First-principles data

Cu3Co4O12 (space group Im-3) by r2SCAN+U => copper 3d density of states at the Fermi energy per eV per copper atom 0.15, cobalt 3d density of states at the Fermi energy per eV per cobalt atom 0.84, oxygen 2p density of states at the Fermi energy per eV per oxygen atom 0.57
CeMoN3 (space group Pnma) by r2SCAN => average QTAIM charge of Ce 2.08 e, average QTAIM charge of Mo 2.22 e, average QTAIM charge of N -1.44 e
CsRb2VCl6 (space group P21/m) by r2SCAN+U+rVV10 => average spin moment m_s per V site including the moments it induces 2 μ_B
NiRuP4 (space group P2/m) by r2SCAN => electronic DOS at the Fermi energy 0.31 per eV per atom
Ca2Pt3AuSn4 (space group P-4m2) by r2SCAN => intraband plasma frequency 4.75 eV, square root of the mean-square Fermi velocity 7.08 ×10⁵ m/s, ρ_0λ product 16.0 ×10⁻¹⁶ Ω m², plasma frequency along the direction where it is lowest 2.83 eV, ħω_p (max) 5.46 eV, resistivity scaling figure of merit ρλ for the best axis 12.1 ×10⁻¹⁶ Ω m²
Hf2VCr3 (space group R-3m) by r2SCAN => net magnetic moment μ 0.0 μ_B/atom
WMoNiP3 (space group C2/m) by r2SCAN (remark: metallic, and in good metals electrons carry most of the heat) => bulk-to-shear modulus ratio 1.91, longitudinal wave speed c_L 6.43 km s⁻¹, transverse wave speed c_T 3.58 km s⁻¹, Debye velocity 3.98 km s⁻¹, characteristic Debye temperature Θ 492 K, κ_L,min 1.3 W/m-K
Rb3Ag2RhCl9 (space group P-3m1) by r2SCAN+rVV10 => electric field gradient (EFG) V_zz at silver nuclei 0.38 ×10²¹ V/m², Ag-site field-gradient asymmetry parameter 0.00, electric field gradient (EFG) V_zz at rhodium nuclei -0.49 ×10²¹ V/m², Rh-site field-gradient asymmetry parameter 0.00
UFe6Ga6 (space group Immm) by r2SCAN => uranium 6d density of states at the Fermi energy per eV per uranium atom 0.46, uranium 5f density of states at the Fermi energy per eV per uranium atom 1.41, iron 3d density of states at the Fermi energy per eV per iron atom 0.66, gallium 4s density of states at the Fermi energy per eV per gallium atom 0.032, gallium 4p density of states at the Fermi energy per eV per gallium atom 0.29
InUF6 (space group Fm-3m) by HSE06 => calculated lowest direct bandgap 3.14 eV
CsPdH2 (space group Cmcm) by r2SCAN => intraband plasma frequency 2.62 eV, square root of the mean-square Fermi velocity 6.94 ×10⁵ m/s, ρ_0λ product 55.3 ×10⁻¹⁶ Ω m², plasma frequency along the direction where it is lowest 0.54 eV, ħω_p (max) 4.43 eV, resistivity scaling figure of merit ρλ for the best axis 20.5 ×10⁻¹⁶ Ω m²
BaPdIn (space group C2/m) by r2SCAN => interband imaginary permittivity ε″ at 3 eV 6.3, interband imaginary permittivity ε″ at 5 eV 3.6
alpha-La2S3 by r2SCAN+rVV10 => elastic stiffness constant C44 36.9 GPa, elastic stiffness constant C55 38.6 GPa, elastic stiffness constant C66 42.6 GPa
BaSnP2Se8 (space group P-3) by r2SCAN+rVV10 => elastic stiffness constant C15 -4.0 GPa
YI2 (space group R3m) by HSE06 => calculated band-gap energy 0.9 eV
SrIrIn3Ga (space group Pmma) by r2SCAN => Ga quadrupolar coupling constant C_Q (absolute value) 31.3 MHz, highest nuclear quadrupole resonance frequency of gallium 16.6 MHz
ZrTi3As2P2 (space group P3m1) by r2SCAN => average QTAIM charge of Zr 1.65 e, average QTAIM charge of Ti 1.49 e, average QTAIM charge of As -1.34 e, average QTAIM charge of P -1.72 e
β-K2SO4-type Tl2SeO4 by r2SCAN => mean Tl Bader volume 29.0 Å^3, mean Se Bader volume 8.3 Å^3, mean O Bader volume 16.5 Å^3
NiHfF6 (space group Fm-3m) by r2SCAN+U => average spin moment m_s per Ni site including the moments it induces 2 μ_B
Tl3La(BO3)4 (space group R32) by r2SCAN => E_f -2.1 eV per atom
Sm3FeGaS7 (space group P63) by r2SCAN => highest spin magnetic moment μ_spin in any atom-centred sphere with 4f moments left out 3.34 μ_B, average spin splitting in the highest 1 eV of occupied states 0.017 eV, avg. spin splitting (CBM to CBM + 1 eV) 0.008 eV, relative energy of the lowest-lying non-altermagnetic spin structure (lowest altermagnet taken as zero) 0.0 meV per magnetic atom
SrLa4Mg5 (space group P4/mmm) by r2SCAN => ρλ figure of merit along the worst transport axis 32.4 ×10⁻¹⁶ Ω m², current spin polarisation P -2 %
C16H24Br2N4O2S2 (space group P-1) by r2SCAN+rVV10 => S quadrupolar coupling constant C_Q (absolute value) 31.2 MHz, highest nuclear quadrupole resonance frequency of sulfur 16.9 MHz, electric field gradient (EFG) V_zz at bromine nuclei -3.85 ×10²¹ V/m², Br-site field-gradient asymmetry parameter 0.75, Br quadrupolar coupling constant C_Q (absolute value) 28.8 MHz, highest nuclear quadrupole resonance frequency of bromine 15.7 MHz
V2WAl (space group Ama2) by r2SCAN => vanadium 3d density of states at the Fermi energy per eV per vanadium atom 1.28, tungsten 5d density of states at the Fermi energy per eV per tungsten atom 0.62, aluminum 3p density of states at the Fermi energy per eV per aluminum atom 0.20